Calculated properties

tetragonal Mn2Pt3 intermetallic (space group I4/mmm) was studied in MACE-MPA-0 (machine-learned potential) (remark: not the ground state), where its compression modulus equals 182 GPa. Within DFT-PBEsol, tetragonal Ba2BiH (barium bismuth hydride) (space group P4/nmm) is found to have a compression modulus of 31 GPa.